PBEsol+SOC run on BaMnAs [P4/nmm], on the lattice of BaMnP finished: magnetization M = 0.6 μB/atom
DFT (PBEsol) run on orthorhombic CaMgH2N2 [Pnnm, #58] finished: average ε∞ = 5.037, orientationally averaged refractive index in the long-wavelength limit = 2.244
OFR2 run on W4SiC3 [Fmm2] finished: D(E) averaged from about 0.4 eV below to about 0.4 eV above EF = 0.252 states/eV per atom, WC–WSi mixing energy (P-6m2 endmembers as reference) = 318.6 meV per atom
DFT (PBEsol) run on tetragonal Li4SSe [P4/mmm, #123] finished: V/N = 16 Å³ per atom
r2SCAN+SOC run on MoWSi2C4 [P3m1] finished: V/N = 11 Å³ per atom
r2SCAN meta-GGA run on CaRhSi [P4/nmm] finished: V/N = 20 Å³ per atom
DFT-LDA run on tetragonal YScInAl [P4mm, #99] finished: V/N = 21 Å³ per atom
MACE-MPA-0 (machine-learned potential) run on rhombohedral Sc2Al3Ge [R-3m, #166] (remark: without LO-TO splitting) finished: highest phonon wavenumber at q = 0 (without LO–TO splitting) = 426 cm⁻¹